Calculated properties

Compound & System & Functional & Remark & Activation energy from the adsorbed reactant [eV] \\
\hline
the reaction SiN(C(CH3)(NCH3))(CH3)* → Me-amd* + Si* on Ru(10-11) & Me-amd: N,N'-dimethylacetamidinate & RPBE//rev-vdW-DF2 & - & 0.42 \\
the reaction Ti(CH3CH(CH2)O)(CH3CH(CH3)O)* → Ti(CH3CH(CH3)O)* + CH3CH(CH2)O* on Si/Ti-terminated C54-TiSi2(131) (axes a < b < c) & - & r2SCAN+rVV10//rev-vdW-DF2 & the same calculation in rev-vdW-DF2 missed its lab check; the barrier may be too low, as DFT didn't follow the whole path & 1.76 \\